DFT results

| compound | system | theory | remark | Ga 1s XPS binding energy shift (initial-state approximation) referenced to the mean of all Ga sites in the defect-free film [eV] | Ga 1s binding energy shift in the initial-state approximation, relative to the same atom without the defect [eV] |
|---|---|---|---|---|---|
| InGaZnO$_{4}$ (amorphous, low density, 5.53 g/cm³) | Ga atom (bonded to 4 O; 3.68 Å from the defect) at interstitial H (charge -1; as H on metal; nearest metals In at 1.8 Å, In at 2.0 Å, In at 3.3 Å, Zn at 3.4 Å and Ga at 3.4 Å) | DFT (r2SCAN) | not checked against measurements; a learned potential made the glass; usually not the lowest form at this charge; without the cell's charged background, about 0.2 eV higher per unit of positive charge; with the core hole its sign may differ | 0.30 | -0.18 |